Simulation summary

[ωB97X-D3(BJ)] gaseous La(SiH3)Cl2⁻, doublet, anion of: dichloro(silyl)lanthanum: net atomic charge of lanthanum in the Hirshfeld scheme = 0.27 e, Hirshfeld charge on SiH3 = -0.45 e, Hirshfeld (stockholder) charge of each Cl atom = -0.41 e, La Hirshfeld spin population = 0.93, Hirshfeld spin population on the SiH₃ ligand = 0.04, Hirshfeld spin population on each Cl atom = 0.02
[CCSD(T)//ωB97X-D3(BJ)] metathesis reaction IrF6 + AlI3 → IrF5I + AlFI2 in the gas phase (remark: not checked against measurements; strong spin-orbit coupling is left out): enthalpy of reaction at 298 K = -108.9 kJ/mol
[B2GP-PLYP-D3(BJ)//ωB97X-D3(BJ)] gas-phase dissociation RuCp(SiH3)(CO) → Ru(SiH3)(CO) + Cp (remark: not checked against measurements): 0 K bond dissociation energy = 4.68 eV
[DFT (PBEsol)] MoSi2 (I4/mmm), C11b structure, in uniaxial strain normal to (001), lateral lattice held (remark: past the first instability in r2SCAN): true tensile stress at 12% strain = 34.4 GPa, true tensile stress at 15% strain = 36.7 GPa, true tensile stress at 18% strain = 37.3 GPa, true tensile stress at 21% strain = 36.5 GPa
[CCSD(T)//ωB97X-D3(BJ)] electron-attachment-induced CO loss from gas-phase BH2(CO) giving BH2⁻ (remark: not checked against measurements; a ground state's spin is unsure): thermochemical threshold at 0 K = 1.83 eV
[ωB97X-D3(BJ)] reactant complex of the gas-phase ligand exchange Ru(Me-amd)2(CO)2 + BH3 → RuH(Me-amd)(CO)2 + BH2N(C(CH3)(NCH3))(CH3), singlet; Me-amd: N,N'-dimethylacetamidinate: entropy change from the isolated reactants at 298 K and 1 bar = -182.6 J/(mol K), Hirshfeld group charge Q of the atoms originating from the first reactant = 0.43 e
[r2SCAN + Boltzmann transport with a constant mean free path] LaCuSn (P6_3/mmc), r2SCAN lattice parameters and atomic positions (remark: this method missed its lab check; the mean Hall coefficient's sign depends on the scattering that is assumed; the bands' parts of the mean Hall coefficient nearly cancel, so unequal scattering could change even its sign; so anisotropic that a polycrystal's value can lie far from the mean): low-field ordinary Hall constant at 295 K for a field applied along the a direction (positive if hole-like) = -9.75 ×10⁻¹⁰ m³/C, low-field ordinary Hall coefficient RH at 295 K for B ∥ c = -2.13 ×10⁻¹⁰ m³/C, orientation-averaged normal Hall coefficient at 295 K (low field, negative for n-type conduction) = -7.21 ×10⁻¹⁰ m³/C
[scalar-relativistic r2SCAN] an isolated pair of neutral N and Ga atoms, lowest electronic state found: highest occupied orbital eigenvalue εH at 0.4 Å = -8.51 eV, highest occupied orbital eigenvalue εH at 0.45 Å = -8.38 eV, highest occupied orbital eigenvalue εH at 0.5 Å = -8.42 eV, highest occupied orbital eigenvalue εH at 0.6 Å = -8.22 eV, highest occupied orbital eigenvalue εH at 0.7 Å = -7.81 eV, highest occupied orbital eigenvalue εH at 0.8 Å = -7.69 eV